At the spin-polarized r2SCAN+rVV10 on geometries relaxed without spin level, the TiN/o-Hf$_{0.5}$Zr$_{0.5}$O$_{2}$/TiN stack in short circuit ((001)-oriented Pca2_1 film, Ti-terminated (111) electrodes) (cation-ordered monodomain film of 10 cation layers, rocksalt TiN electrodes strained to the film lattice, sharp interfaces, P relative to cubic fluorite) (remark: the same calculation in r2SCAN+rVV10 missed its lab check; includes any change in the interface's bonding) shows a change in electron barrier height on polarisation reversal (pointing away from the electrode minus towards it) of 0.30 eV.